RPBE run on Pt diffusion along the Rh(111)/O-terminated α-quartz SiO2(0001) coincidence interface, 13:4 coincidence cell, rotation angle 13.9°, SiO2 strained by -1.5% and -1.5% (remark: the same calculation in r2SCAN missed its lab check; an idealized interface) finished: energy of Pt in the substitutional position above its ground-state configuration there = 0.00 eV, energy of the Pt–vacancy pair on the Rh lattice sites above the Pt ground-state configuration there = 0.18 eV, relative stability of the Pt interstitial/interstitialcy (energy above the lowest-energy Pt state there) = 1.12 eV